First-principles data

According to PBEsol, rs-Ga0.75Sc0.25N doped with 12.5% O (anion-site basis) and containing 4.17% compensating cation vacancies (cation-site basis) (stress-free, one quasi-random Ga34Sc12N42O6 cell) (remark: not checked against measurements) has a lattice constant a of 4.293 Å.
According to r2SCAN, one added water molecule (whole or as two hydroxyls) in amorphous InGaZnO4 (cooled at 270 K/ps) (at a site beside a void where it rests at charge 0 as two hydroxyls, with O bonded to Ga at 2.04 Å, In at 2.15 Å, In at 2.27 Å, and O bonded to Zn at 2.00 Å, In at 2.22 Å, In at 2.35 Å, Fermi level at the conduction band minimum, against water vapour) (remark: a learned potential made the glass; not checked against measurements, and a related check on crystals missed; without dispersion; one site in one model) has a formation energy (charge 0) of -1.59 eV.
At the r2SCAN+rVV10 level, wurtzite GaN with 8.33% Gd on the cation sublattice ((0001) film at -2% biaxial strain, one quasi-random Ga44Gd4N48 cell) shows an effective coordination number of Ga of 4.0, a mean bond length of Ga of 1.935 Å, an effective coordination number of Gd of 4.0, a mean bond length of Gd of 2.208 Å, an effective coordination number of N of 3.8 and a mean bond length of N of 1.943 Å.
According to r2SCAN+rVV10, AlCl3 on W(110) with one threefold-hollow O per two surface W atoms in a (2×1) arrangement (coverage 0.88 per nm², intact) (remark: at best metastable, as a reacted form is lower in r2SCAN+rVV10) has a net Bader charge on the adsorbate of 0.15 e and a work function change on adsorption of 0.40 eV.